Simulation summary

MgZn5O6 (P-3m1), +1% uniaxial strain along [0001], other dimensions held by DFT-r2SCAN (remark: without LO-TO splitting) → maximum zone-center phonon frequency (no LO-TO splitting) 612 1/cm
sodium ruthenium lead oxide (NaRuPb2O6) (R3) by DFT-r2SCAN → lowest zone-centre optic mode frequency (negative when imaginary) 78.86 1/cm
Ra2Cu4AsP3 (Amm2) by PET-MAD-S 1.6 (machine-learned potential) (remark: without LO-TO splitting) → maximum zone-center phonon frequency (no LO-TO splitting) 281 1/cm
barium lead tin telluride (BaPb2SnTe4) (P2/m) by DFT-PBEsol → lowest zone-centre optic mode frequency (negative when imaginary) -28.65 1/cm